Calculated properties

[HSE] Zn2TiSnO6 (R3, rhombohedral) (remark: doubtful: it includes the strain energy of another functional's geometry): energy of mixing from ZnTiO3 and ZnSnO3 in the R3c structure = 12.92 meV/atom